formula & symmetry & system & theory & remark & result \\
\hline
monoclinic HfO2 & P21/c & N on O's site next to Ti on Hf's site & HSE06 & - & E$_{b}$ (positive means attraction) for N$_\text{O}$[2+] + Ti$_\text{Hf}$[0] ⇌ (N$_\text{O}$–Ti$_\text{Hf}$)[2+] 0.73 eV; E$_{b}$ (positive means attraction) for N$_\text{O}$[-] + Ti$_\text{Hf}$[0] ⇌ (N$_\text{O}$–Ti$_\text{Hf}$)[-] 0.17 eV; E$_{b}$ (positive means attraction) for N$_\text{O}$[-] + Ti$_\text{Hf}$[-] ⇌ (N$_\text{O}$–Ti$_\text{Hf}$)[2-] -0.35 eV; E$_{b}$ (positive means attraction) for N$_\text{O}$[-] + Ti$_\text{Hf}$[2-] ⇌ (N$_\text{O}$–Ti$_\text{Hf}$)[3-] -0.64 eV \\
α-quartz SiO2 & P3221 & Zr on Si's site next to interstitial K & HSE06 & - & E$_{b}$ (positive means attraction) for Zr$_\text{Si}$[0] + K$_\text{i}$[+] ⇌ (Zr$_\text{Si}$–K$_\text{i}$)[+] 0.21 eV \\
β-Ga$_{2}$O$_{3}$ & C2/m, no. 12 & Fe dopant on a Ga site adjacent to an interstitial H atom (Fe$_\text{Ga}$–H$_\text{i}$) & r2SCAN & - & E$_{b}$ (positive means attraction) for Fe$_\text{Ga}$[+] + H$_\text{i}$[+] ⇌ (Fe$_\text{Ga}$–H$_\text{i}$)[2+] -0.39 eV; E$_{b}$ (positive means attraction) for Fe$_\text{Ga}$[0] + H$_\text{i}$[+] ⇌ (Fe$_\text{Ga}$–H$_\text{i}$)[+] 0.04 eV; E$_{b}$ (positive means attraction) for Fe$_\text{Ga}$[-] + H$_\text{i}$[+] ⇌ (Fe$_\text{Ga}$–H$_\text{i}$)[0] 0.66 eV \\
baddeleyite (ZrO$_{2}$) & - & Si dopant on a Zr site adjacent to an interstitial F atom (Si$_\text{Zr}$–F$_\text{i}$) & HSE06 & Si_Zr–F_i can rearrange into a lower defect; F_i can rearrange into a lower defect & E$_{b}$ (positive means attraction) for E$_{F}$ at midgap 0.90 eV \\